First-principles data

Compound; Case; Theory; Remark; Result
oxygen vacancy with 2 incorporated hydrogen atoms near the interface of amorphous HfO2 on amorphous In3GaZn2O8; a-In3GaZn2O8 side of interface 1, d = 0.5 Å; TASK; "one site in one model; the glass itself may hold the carrier; the passivant doesn't stay bonded at the defect; a nearby site is lower; a lower state of another sort isn't counted; includes a wider rearrangement of the stack; the same calculation in HSE06 missed its lab check"; transition level above valence band of amorphous In3GaZn2O8 (+4/+2) 0.58 eV
defect complex of an oxygen vacancy and an added hydrogen atom near the a-Al2O3/a-In3GaZn2O8 heterointerface; a-Al2O3 side of interface 1, d = 1.3 Å; HSE06; "one site in one model; one charge is only metastable; the passivant doesn't stay bonded at the defect; includes a wider rearrangement of the stack; its depth differs with its charge; this method missed its lab check"; transition level above valence band of amorphous In3GaZn2O8 (+3/+1) 2.98 eV